Formula, Symmetry, Case, Functional, Mean NN distance [Å], Average Cd-site bond length (6 nearest neighbors) [Å]
Mg3CdF8, C2/m, on the lattice of Mg3ZnF8, DFT (PBEsol), 1.968, 2.177